Calculated properties

| Crystal | Space group | System | Method | Remark | Result |
|---|---|---|---|---|---|
| Y2MgSe4 | Fd-3m, No. 227 | antisite magnesium on the yttrium sublattice | r²SCAN+rVV10 with HSE06 band edges | further charges may be stable | spectral width of the emission at room temperature (e⁻ capture, initial q = 0) 0.43 eV |
| CdIn4As4Se | R3m, No. 160 | cadmium-site terbium | r²SCAN+rVV10 with HSE06 band edges | 4f levels left out | (+1/0) charge transition level above the VBM 0.43 eV; (+1/0) charge transition level below the CBM 0.01 eV |
| AgCuGa2Te2Se2 | C2, No. 5 | silver-site strontium | hybrid DFT (HSE06) | - | (+1/0) charge transition level above the VBM 1.19 eV; (+1/0) charge transition level below the CBM 0.00 eV |
| (10-11)-oriented Fe3Ni surface | R-3m, No. 166 | top layer 2 Fe, then FeNi | DFT (r2SCAN) | - | workfunction 3.98 eV |
| UH4C8O6 | P-1 | - | r²SCAN+rVV10 | - | energy of exfoliation 15.6 meV Å⁻²; exfoliation energy E_exf 41 meV per atom; monolayer IP 7.35 eV; depth of the monolayer conduction band minimum below the vacuum level 4.75 eV |
| Cu2CdGeTeS3 | Cm, No. 8 | sulfur-site nitrogen, Wyckoff position 2a (0.88, 0, 0.73) | r²SCAN with HSE06 band edges | - | unpaired electron number in the q = 0 state 1; unpaired electron number in the q = -1 state 0.00 |
| (100)-oriented U2Ir2Sn surface | P4/mbm, No. 127 | top layer Ir, then U | DFT (r2SCAN) | - | workfunction 3.92 eV |
| Ca4BiSbO | I4/mmm, No. 139 | random mixed crystal | hybrid DFT (HSE06) | - | band gap from the valence band maximum to the conduction band edge near k = (0, 0, 0.48) 1.63 eV |
| HfSiO4 | I41/amd, No. 141 | boron interstitial migration, zircon-type, +3 charge state | hybrid DFT (HSE06) | - | migration barrier height along [0 0 1] 0.60 eV |
| SrZnSi | P63/mmc | (10-12) surface, ending in ZnSi over 2 Sr | DFT (r2SCAN) | - | workfunction 3.40 eV |
| (101)-oriented SrMnSbF surface | P4/nmm, No. 129 | top layer Sr, then MnF | DFT (r2SCAN) | - | vertical relaxation of surface strontium (negative towards the centre of the slab) -0.37 angstrom |
| (101)-oriented Nb2RuPtSn2 surface | I-42d, No. 122 | top layer a half layer of Pt, then NbSn and Ru, from the bulk band edges | DFT (r2SCAN) | - | ionization energy 4.70 eV |